the reaction Si2H6* → 2 SiH3* on Mo(110) precovered with 8.9 Cl per nm², 1.12 nm² cell by r²SCAN+rVV10//rev-vdW-DF2 (remark: not checked against measurements; an adsorbed state may be short-lived; the layer rearranges into a higher form than its reference, and a lower one may exist) => energy of reaction with all species adsorbed separately 0.17 eV
gas-phase reaction SiHBr3 → SiHBr2 + Br by rev-vdW-DF2//PBE0-D3(BJ) (remark: not checked against measurements) => heat of reaction, ΔH, at 298 K 360.4 kJ/mol
Si-O bond breaking by acid hydrolysis (H3O⁺, aqueous) in the Si(OSiH3)2F-OSiH3 cluster model of SiO2, associative attack at 1 molar etchant, with 3 more water molecules included explicitly by LC-ωPBE-D3(BJ)/SMD//B3LYP-D4 (remark: this method missed its lab check; probably too high, as the hydronium must stay beside the bond) => Gibbs energy change ΔG for forming the prereaction complex from the separated reactants at 25 °C 37.2 kJ/mol, ΔG‡(TS1) vs. separated reactants (Si–O formation, 25 °C) 79.1 kJ/mol, ΔG(separated reactants → intermediate adduct) at 25 °C 75.8 kJ/mol, Gibbs free energy of TS2 (Si–O bond cleavage with 2 H transfers) relative to the separated reactants at 25 °C 102.6 kJ/mol, free energy of the product complex with respect to the isolated reactants at 25 °C 53.1 kJ/mol
H loss from adsorbed cyclopentadienyl to give cyclo[CCHCHCHCH]* and H* on Ir(211) by rev-vdW-DF2 (remark: this method missed its lab check) => E_TS − E_IS, with the adsorbed reactant as initial state 1.16 eV
α-cristobalite SiO2(101) with 4.9 single silanols per nm², band of the symmetric N-H stretch of NH2 bonded to Hf (one mode per cell) at the reacting site after the step O-HfCl3* + NH3 → O-HfCl2(NH2)* + HCl (earlier: HfCl4 binds at O-H and loses Cl as HCl), 1.6 nm² cell by rev-vdW-DF2 (remark: such values missed their lab check in r2SCAN+rVV10; the product may have lower forms) => harmonic frequency 3375 cm^-1
H migration toward the Al/Sc-terminated (111) face of Al3Sc from just beneath it, H coverage 10.3 atoms/nm² (9 per cell), most weakly bound atom moving from its most stable subsurface site (depth ≤ 2.15 Å) to its most stable surface site, the rest staying adsorbed by RPBE on rescaled rev-vdW-DF2 geometries (remark: not checked against measurements; the saddle leads to a state with another adatom moved) => energy barrier for the entire pathway, neglecting zero-point vibrational energy 0.40 eV
the gas-phase dissociative electron attachment e⁻ + SnF4 → SnF3 + F⁻ by ωB97M-V//ωB97X-D3(BJ) (remark: not checked against measurements) => E_th (thermochemical, 0 K) 1.17 eV
pair of neutral Xe and Tl atoms in vacuum, lowest electronic state obtained, classical binary collision, repulsive part of the potential only, thallium on xenon at rest, incident energy in the lab frame by scalar-relativistic r²SCAN (remark: not checked against measurements) => −(1/N)(dE/dx)_n at E = 256 eV 768 eV Å², −(1/N)(dE/dx)_n at E = 767 eV 1480 eV Å², −(1/N)(dE/dx)_n at E = 2557 eV 2870 eV Å², −(1/N)(dE/dx)_n at E = 7670 eV 4790 eV Å²
gallium antimonide GaSb, Ge at the Ga position, defect charge of +1 by HSE06 hybrid DFT => on-site IFC of Ge (isotropic) 9.9 eV/Å²
gas-phase reaction Al(CH3O)I2 → AlI2 + CH3O by CCSD(T)//PBE0-D3(BJ) (remark: not checked against measurements) => heat of reaction, ΔH, at 298 K 463.3 kJ/mol
loss of one O atom from adsorbed WOI2 to the surface, forming WI2* and O*, on Si-terminated WSi2(112) in the tetragonal phase by RPBE//rev-vdW-DF2 (remark: the surface itself rearranges; the saddle has no imaginary mode on a rigid slab; the barrier may be too low, as DFT didn't follow the whole path) => E_TS − E_IS, with the adsorbed reactant as initial state 0.47 eV
reaction Al(hfac)I2* → AlI2* + hfac* on Al-terminated θ-CuAl2(001), hfac: hexafluoroacetylacetonate by optB88-vdW//rev-vdW-DF2 (remark: this method puts whole depositions too far uphill; an adsorbate has partly split; the surface itself rearranges) => energy of reaction with all species adsorbed separately -0.26 eV
β-Si3N4(10-10) after N → 3 Cl substitution at 3.0 sites/nm² on the clean surface, reaction N(surface) + 3/2 Cl2(g) → 3 Cl(surface) + 1/2 N2(g), in-plane supercell area: 1.32 nm2 by r²SCAN+rVV10 (remark: not checked against measurements; a rebuilt layer, which a real surface needn't reach; this coverage is unstable against its neighbours, or a lower structure was missed) => cumulative average reaction energy up to this coverage, starting from zero -5.87 eV
amorphous mixed oxide of indium, gallium and zinc in the atomic proportions 1:3:2, Ga atom (bonded to 5 O; 3.95 Å from the defect) at interstitial H (charge -1; as a hydroxyl; nearest metals Zn at 2.6 Å, Ga at 2.6 Å, Ga at 2.7 Å, In at 3.3 Å and In at 3.3 Å) by r2SCAN meta-GGA (remark: such values missed their lab check; a learned potential made the glass; metals trap two of the electrons, and in HSE06 such forms are almost never as stable as charge +1) => ⁷¹Ga quadrupole coupling constant (C_Q) 12.4 MHz, asymmetry parameter η of the electric field gradient tensor 0.78
Be atom dissolved interstitially in amorphous InGaZnO4, charge state +2, averaged over cells by r²SCAN+rVV10 on r²SCAN geometries (remark: not checked against measurements; a learned potential made the glass; a lower path may be missing) => migration energy barrier to a distance of 10 Å, referenced to the lowest site 2.52 eV
ScF3 bulk phase [Pm-3m], etch reaction ScF3(s) + 2 PMe3(g) → ScF3(PMe3)2(g) by r²SCAN+rVV10 => ΔE_overall per atom removed 1.53 eV
SnO2 (P42/mnm) with P on 4.17% of the Sn sites (1.1×10²¹ cm⁻³), periodic array of neutral dopants, at the undoped r2SCAN lattice, no spin-orbit coupling by LAK on r²SCAN geometries (remark: the same calculation in HSE06 missed its lab check) => computed electron-induced band gap change in the pristine host (jellium model, equal carrier density) -0.002 eV, optical gap widening in a charged cell of the undoped host with as many extra electrons and a uniform positive background 1.446 eV, optical effective mass for the same electron doping modelled by a uniform neutralising background instead of dopants 0.407 m_0, unscreened free-carrier plasma energy of the undoped crystal with as many electrons and a uniform neutralising background 1.97 eV
SiC [#186], Se_Si at the (0001) double Shockley stacking fault (2SSF) of type (6,2), polytype: 4H, Zhdanov order: towards the Si face, charge: 0, reference: same defect at the cubic site in bulk by PBEsol on rescaled r²SCAN geometries (VASP) (remark: not checked against measurements; a lower structure may be missing) => site energy E_site in cubic (ABC) stacking at a distance of 0.9 Å from the central plane of the fault in the anion-face direction 0.053 eV, site energy at 1.6 Å from the fault center toward the cation face (cubic stacking) 0.069 eV
wurtzite GaN [P63mc], Au on Ga's site, charge +1, 3 unpaired electrons, no free-carrier scattering, 1e20 defects/cm³, averaged over directions by HSE06 (partly with r²SCAN force constants) + T-matrix and Boltzmann transport (remark: the same calculation in r2SCAN missed its lab check on dopants that give free carriers; the defect's scattering is probably a little low; leaves out scattering by the defect's spin or reorientation; from a small supercell, whose images affect the defect strongly) => lattice thermal conductivity κ_L at room temperature including only the force-constant perturbation of the defect 140 W/m-K
Rh [#225], brittle cleavage along a (111) sheet of Mg solutes occupying Rh lattice sites, magnesium sheet concentration 4.0/nm², equivalent to 1 in every 4 primitive planar cells, neutral supercell, split at an interlayer distance of 2.19 Å by r2SCAN meta-GGA => max. atomic magnetic moment (rigid cleavage, fully separated) 0.39 μ_B
gas-phase ion-pair formation e⁻ + TiCl3(OEt) → TiCl3⁻ + OEt⁺ (rearranged) + e⁻ by r²SCAN-D4//ωB97X-D3(BJ) (remark: not checked against measurements) => E_th (thermochemical, 0 K) 8.77 eV
gaseous TaH2, name: tantalum dihydride by ωB97M-V//ωB97X-D3(BJ) (remark: a ground state's spin is unsure) => weight of Ta-centered 5d orbitals in the vertical-ionization hole orbital 94 %, root-mean-square radius of the orbital emptied on vertical ionisation 1.3 Å
the gas-phase abstraction SiH3N(CH3)2 + NH2 → SiH2N(CH3)2 + NH3 by transition-state theory with Eckart tunneling on CCSD(T)//ωB97X-D3(BJ) (remark: this method's rates of abstraction were about tenfold off measurements) => log10(k_∞/cm³ molecule⁻¹ s⁻¹) at 100 °C -15.6, log10(k_∞/cm³ molecule⁻¹ s⁻¹) at 200 °C -15.0, log10(k_∞/cm³ molecule⁻¹ s⁻¹) at 300 °C -14.7, log10(k_∞/cm³ molecule⁻¹ s⁻¹) at 400 °C -14.4
Al(N(CH3)2)3* + RhCl3* → Al(N(CH3)2)3Cl* + RhCl2* on the Al/Rh-terminated RhAl(110) surface by harmonic transition-state theory on optB88-vdW//rev-vdW-DF2 (remark: the same calculation in rev-vdW-DF2 missed its lab check on barriers; only an estimate, as no saddle converged) => log₁₀(k_1/s⁻¹), forward step, per site with θ = 1 for each adsorbed reactant, T = 200 °C 6.9, log₁₀(k_1/s⁻¹), forward step, per site with θ = 1 for each adsorbed reactant, T = 300 °C 7.7, log₁₀(k_1/s⁻¹), forward step, per site with θ = 1 for each adsorbed reactant, T = 400 °C 8.3, log10 of the reverse rate coefficient in s⁻¹ per surface site at 300 °C, for unit coverages of the reacting species 3.9
Ni-Al compound NiAl [#221], W diffusion by exchange with a vacancy, substituting for Ni, as a complex with a vacant Ni site by r2SCAN meta-GGA (remark: not checked against measurements; an upper bound; activation energies built on it missed their lab check) => 3D migration barrier 2.79 eV, E_saddle,max (solute hops) − E_min (solute–vacancy pair) 2.76 eV
InGaZnO4 in the amorphous phase, O atom (bonded to 1 In, 1 Ga and 2 Zn at 1.87 to 2.27 Å), quenched structure 7, no defects by LAK on r²SCAN geometries (remark: such values missed their lab check; a learned potential made the glass) => C_Q (e²qQ/h) of ¹⁷O 2.98 MHz
Si(110) with an adlayer of H, band of the bend of SiH bonded to Ge and two Si (2 modes per cell) at the reacting site after the step H* + H* → H2(g) (at two bonded surface atoms (Ge-H and Ge-H)), slab model with a cell area of 1.3 nm² by DFT (PBEsol) (remark: not checked against measurements; the product may have lower forms; rough, from few k-points) => integrated IR absorption intensity per cell, summed over both in-plane polarisations 510 km/mol
perovskite-type AgTaO3, SG R-3c, relaxed to stress = 0, a_pc ≤ b_pc ≤ c_pc, 1 domain, 0 K, const. strain by r²SCAN+rVV10 with PBEsol's Born charges and ε∞ (remark: this method missed its lab check; the soft mode is very sensitive to the pseudopotentials) => static relative permittivity ε_r (lowest principal value) 175, intermediate principal static dielectric constant 180, largest principal static dielectric constant 307
bare Ge(100) p(2x2) slab with tilted dimers, recoil ejection of Ge from the surface, topmost Ge, 3-fold coordinated to Ge atoms of the surface, recoiling along the outward normal with an initial 6.674 eV, lateral cell area 1.28 nm², 0 K, single MD trajectory by r²SCAN molecular dynamics => local magnetic moment in the atomic spheres of the Ge at 144.48 fs 0.71 μ_B, local magnetic moment in the atomic spheres of the Ge at 177.44 fs 0.73 μ_B, local magnetic moment in the atomic spheres of the Ge at 224.69 fs 0.75 μ_B
Ta [#229], randomly distributed C interstitials, mean over directions with stationary atoms, 3.0 defects for every 100 sites of the host lattice by PBEsol + Kubo-Greenwood (remark: not checked against measurements) => residual (zero-temperature) resistivity 15.2 micro-ohm cm, specific residual resistivity of the defects ρ_0/c 5.1 μΩ cm per % of sites
Lu-Au-In compound LuAuIn [#189], r2SCAN lattice parameters and atomic positions by PBEsol + Boltzmann transport with a constant mean free path (remark: not checked against measurements) => transverse ordinary magnetoresistance Δρ/ρ_0 (three-axis mean, B × mean free path = 100 T·nm) 1.4 %, transverse ordinary magnetoresistance Δρ/ρ_0 (three-axis mean, B × mean free path = 1000 T·nm) 34 %, ordinary (orbital) longitudinal magnetoresistance averaged over three axes at a field–mean-free-path product of 100 T nm 0.68 %, ordinary (orbital) longitudinal magnetoresistance averaged over three axes at a field–mean-free-path product of 1000 T nm 13 %
aluminum nitride AlN [#186], ordered alloy with Ga substituting for 1 of 8 Al atoms, wurtzite phase, neutral Al7GaN8 cell with P3m1 symmetry, sheared on the (10-10) plane in the [-12-10] direction, all other stresses relaxed to zero by r2SCAN meta-GGA => ε_⊥ (normal to the slip plane) at shear strain γ = 1.4% 0.0 %, ε_⊥ (normal to the slip plane) at shear strain γ = 3.5% 0.1 %, ε_⊥ (normal to the slip plane) at shear strain γ = 7% 0.4 %, ε_⊥ (normal to the slip plane) at shear strain γ = 10.5% 0.9 %, ε_⊥ (normal to the slip plane) at shear strain γ = 14% 1.5 %, ε_⊥ (normal to the slip plane) at shear strain γ = 17.5% 2.2 %